Computed values

crystal & symmetry & method & result \\
\hline
PtFe2Ba3O9 & P6_3mc & r²SCAN+U & modulus of rigidity 62.6 GPa; Young's modulus E 161 GPa; Poisson's ratio σ 0.29; density 7.23 g/cm3; bulk modulus (K) 127 GPa; universal anisotropy factor AU 0.24 \\
NaV3O14S2 & R32 & r²SCAN+SOC & valence-band spin splitting Δv 0.00 meV; SOC-induced conduction-band spin splitting 1 meV \\
CoDyC2 & Amm2 & DFT (r2SCAN) & unscreened plasma energy of the conduction electrons 2.25 eV; minimum unscreened plasma energy over polarizations 2.05 eV; solar absorptivity of the opaque material 56 %; luminous transmittance of a 10 nm thick film 39 %; average interband ε₂ between 800 and 2500 nm 16 \\
La2Pd2GeAs & P-6m2 & DFT (r2SCAN) & La-5d N(EF) per eV per La atom 0.45; La-4f N(EF) per eV per La atom 0.067; Pd-4d N(EF) per eV per Pd atom 0.32; Ge-4s N(EF) per eV per Ge atom 0.014; Ge-4p N(EF) per eV per Ge atom 0.98; As-4s N(EF) per eV per As atom 0.009 \\
Hf & Cmcm & DFT (r2SCAN) & optical reflectivity R at 450 nm 52 %; optical reflectivity R at 550 nm 57 %; optical reflectivity R at 633 nm 56 %; optical reflectivity R at 650 nm 56 % \\
AgPt2Ni & R3m & DFT (r2SCAN) & 3d orbital population per Ni atom (occupied states) 8.6; normalized first moment of the occupied Ni 3d projected density of states about EF -2.42 eV; 5d orbital population per Pt atom (occupied states) 9.0; normalized first moment of the occupied Pt 5d projected density of states about EF -3.45 eV; 4d orbital population per Ag atom (occupied states) 9.8; normalized first moment of the occupied Ag 4d projected density of states about EF -4.77 eV \\
SrRh2Si2 & Fddd & DFT (r2SCAN) & electric field gradient Vzz at Sr 4.27 ×10²¹ V/m²; EFG asymmetry parameter η at the Sr site 0.38; Sr NQCC (absolute value) 31.5 MHz; max. NQR freq. (Sr) 5.19 MHz; electric field gradient Vzz at Rh 1.34 ×10²¹ V/m²; EFG asymmetry parameter η at the Rh site 0.76 \\
ReCsBrCl3 & Ama2 & r²SCAN+rVV10 & ΔE(VB1–VB2) 0.00 eV \\
AlIn2Au5 & Cm & DFT (r2SCAN) & density of states at the Fermi level with spin-orbit coupling 0.31 per eV per atom \\
PtPdLaSr & Amm2 & DFT (r2SCAN) & avg. Bader charge (Sr) 1.31 e; avg. Bader charge (La) 1.48 e; avg. Bader charge (Pd) -1.22 e; avg. Bader charge (Pt) -1.57 e \\
Tl2CeBr2Cl4 & C2/m & r²SCAN+rVV10 & hole mass along the b-axis 1.3 m0; mh* (3° from a*) 2.3 m0; hole effective mass at 3° from the c axis 8.0 m0 \\
GaY2 & I4/mcm & DFT (r2SCAN) & reflectance dip wavelength 410 nm; reflectivity at the dip 32 % \\
LaFe2Ga & Pmma & DFT (r2SCAN) & formation energy from the elements -0.25 eV atom⁻¹ \\
ThLiCsBr6 & P-31c & r²SCAN+SOC & r2SCAN-calculated gap including spin-orbit effects 4.37 eV \\
Mg6Pt & Cmcm & DFT (r2SCAN) & ε2^inter(3 eV) 5.3; ε2^inter(5 eV) 2.3 \\
Yb2OS2 & P21/c & DFT (r2SCAN) & μ_O 0.06 μ_B \\